Simulation summary

compound & symmetry & system & functional & result \\
\hline
YbBO$_{3}$ & No. 167 & aluminum substituting for boron (AlB), 1/8 substitution & r2SCAN & lattice parameter a 4.908 Å; lattice constant c 16.03 Å; ⟨d$_{NN}$⟩ (dopant site, 3-fold coordination) 1.762 Å; volume change per atom -0.211 % \\
AlInSc$_{2}$N$_{4}$ & No. 25 & tin substituting for scandium (SnSc) (site 2 of 4), 25% Sn-doped & r2SCAN & lattice parameter a 3.145 Å; lattice constant b 4.464 Å; lattice constant c 12.93 Å; ⟨d$_{NN}$⟩ (dopant site, 6-fold coordination) 2.237 Å; volume change per atom 2.631 % \\